Computed values

DFT (PBEsol) predicts that TiMoSi<sub>4</sub> (F222) (-1% uniaxial strain along [100]) has an electronic DOS in a window of about ±0.2 eV centered on the Fermi energy of 0.353 states/eV per atom, an E<sub>strained</sub> − E<sub>unstrained</sub> of 1.795 meV/atom and a uniaxial stress (+ tensile, − compressive) of -4.044 GPa.
rSCAN gives TiWN<sub>2</sub> (P-6m2) (at 4 GPa) (remark: doubtful: the average over energy may be far from the value at the Fermi level itself, and can even change the other way) an electronic DOS in a window of about ±0.2 eV centered on the Fermi energy of 0.407 states/eV per atom.
DFT (PBE) gives Li<sub>2</sub>AgAl (Fm-3m) an electronic DOS in a window of about ±0.2 eV centered on the Fermi energy of 0.311 states/eV per atom, a mean magnitude of the group velocity on the Fermi surface of 10.30 10⁵ m/s, an arithmetic mean of the Voigt and Reuss shear moduli of 19.49 GPa, an aggregate Young's modulus Y (VRH) of 50.94 GPa, a single-crystal elastic constant C11 of 48.69 GPa and a single-crystal elastic constant C12 of 41.52 GPa.
DFT (PBEsol) gives Mn<sub>2</sub>FeNi (P4mm) (+3% uniaxial strain along [100]) (remark: doubtful) an electronic DOS in a window of about ±0.2 eV centered on the Fermi energy of 1.140 states/eV per atom, a mean magnitude of the group velocity on the Fermi surface of 2.974 10⁵ m/s, a spin polarization ratio near the Fermi energy of 17.93 %, a largest atomic spin magnetic moment of 1.833 Bohr magnetons, an E<sub>strained</sub> − E<sub>unstrained</sub> of 9.543 meV/atom and a uniaxial stress (+ tensile, − compressive) of 9.318 GPa.
AM05 gives Ti<sub>3</sub>AlSi (Pm-3m) an electronic DOS in a window of about ±0.2 eV centered on the Fermi energy of 0.831 states/eV per atom.
DFT (PBEsol) predicts that Heusler LaAg<sub>2</sub>In (+2.25% biaxial strain in the (110) plane, other dimensions held) has an electronic DOS in a window of about ±0.2 eV centered on the Fermi energy of 0.436 states/eV per atom, a mean magnitude of the group velocity on the Fermi surface of 5.946 10⁵ m/s, an E<sub>strained</sub> − E<sub>unstrained</sub> of 12.22 meV/atom and an avg. in-plane stress (+ = tension) of 3.653 GPa.
DFT (PBE) gives LiAgB<sub>2</sub>C<sub>2</sub> (P-3m1) an electronic DOS in a window of about ±0.2 eV centered on the Fermi energy of 0.038 states/eV per atom.
DFT-LDA gives CuIrNiAl (R3m) an electronic DOS in a window of about ±0.2 eV centered on the Fermi energy of 0.758 states/eV per atom.